{"formula": "F segregated at the Σ9 (114)[11̄0] symmetric tilt grain boundary in fcc Cu", "case": "one solute atom per 1.08 nm²", "xc": "r2SCAN", "remark": "this method missed its lab check", "segregation energy at the most stable site, relative to a substitutional site in bulk Cu (negative = favorable segregation) [eV]": -0.48}